Nb₃Ta₃AsP₅ (Cm) by rSCAN (remark: doubtful: it includes the strain energy of another functional's geometry) -> E_f -1.03 eV per atom
NbWS2Se2 (Cm) by PBE+D3(BJ) -> E_f -0.89 eV per atom